vanadium in #70 / PBEsol+DMFT / maximum long-time d-shell magnetic moment in the paramagnetic phase 0.248 μB / maximum instantaneous local moment of a d shell 1.900 μB / ratio of the quasiparticle effective mass to the band mass 1.302
BaCuO2 in P4/mmm / PBEsol+DMFT / maximum long-time d-shell magnetic moment in the paramagnetic phase 0.086 μB / maximum instantaneous local moment of a d shell 0.675 μB / ratio of the quasiparticle effective mass to the band mass 1.215
FeNi in #12 / PBEsol+DMFT / maximum long-time d-shell magnetic moment in the paramagnetic phase 2.081 μB / maximum instantaneous local moment of a d shell 2.501 μB
NiSc2Zn in #123 / PBEsol+DMFT / maximum long-time d-shell magnetic moment in the paramagnetic phase 0.070 μB / maximum instantaneous local moment of a d shell 1.020 μB / ratio of the quasiparticle effective mass to the band mass 1.078
AgCuO2 in C2/m / PBEsol+DMFT / maximum long-time d-shell magnetic moment in the paramagnetic phase 0.207 μB / maximum instantaneous local moment of a d shell 0.796 μB / ratio of the quasiparticle effective mass to the band mass 1.365
ordered VTe0.5Se1.5 in #164 / PBEsol+DMFT / maximum long-time d-shell magnetic moment in the paramagnetic phase 0.941 μB / maximum instantaneous local moment of a d shell 2.027 μB / ratio of the quasiparticle effective mass to the band mass 1.716
VTe2 in P-6m2, +1% biaxial strain in the (0001) plane / PBEsol+DMFT / maximum long-time d-shell magnetic moment in the paramagnetic phase 0.824 μB / maximum instantaneous local moment of a d shell 2.017 μB / ratio of the quasiparticle effective mass to the band mass 1.843
AlN2Ti4Zn in #187 / PBEsol+DMFT / maximum long-time d-shell magnetic moment in the paramagnetic phase 0.079 μB / maximum instantaneous local moment of a d shell 1.568 μB / ratio of the quasiparticle effective mass to the band mass 1.181
CuNiSb2Sr2 in #187 / PBEsol+DMFT / maximum long-time d-shell magnetic moment in the paramagnetic phase 0.310 μB / maximum instantaneous local moment of a d shell 0.939 μB / ratio of the quasiparticle effective mass to the band mass 1.792
HfZrNbTe6 in P3m1 / PBEsol+DMFT / maximum long-time d-shell magnetic moment in the paramagnetic phase 0.321 μB / maximum instantaneous local moment of a d shell 1.804 μB / ratio of the quasiparticle effective mass to the band mass 1.150
TaVGe in Fmmm / PBEsol+DMFT / maximum long-time d-shell magnetic moment in the paramagnetic phase 0.355 μB / maximum instantaneous local moment of a d shell 1.930 μB / ratio of the quasiparticle effective mass to the band mass 1.245
Br2Cl4K2Mn in #139 / PBEsol+DMFT / maximum long-time d-shell magnetic moment in the paramagnetic phase 3.296 μB / maximum instantaneous local moment of a d shell 3.504 μB